optPBE-vdW run on cadmium diarsenide [P-3m1] finished: volume = 23.9 Å³ per atom
HSE06 run on ordered Mg0.8Zn0.2Se [R3m], at 6 GPa finished: volume = 23.4 Å³ per atom
LDA run on ZnBa2O2Cl2 [C2/m] finished: volume = 21.0 Å³ per atom
GGA-PBEsol run on Al3CoIr2 [P-3m1] finished: volume = 12.8 Å³ per atom